First-principles data

compound	symmetry	theory	computed E_g [eV]
BaSrCeFeO6	F-43m, No. 216	DFT-PBEsol	0.00